hydroxylated α-Al₂O₃ (0001) facet with bridge-bonded OH at a surface concentration of 15.3/nm², surface Al atom (bonded to 6 O; 1.2 Å below the surface's top heavy atom; one of 7 alike) by PBEsol ΔSCF on r²SCAN+rVV10 geometries (remark: its calibration, in a metal, may not carry over) -> core-level Al 2p3/2 binding energy (from the vacuum level, calibrated to one measured line) 77.57 eV